Simulation summary

Within rev-vdW-DF2, zirconium carbide (Zr3C2) [R-3m] is found to have a theoretical band gap of 0.00 eV.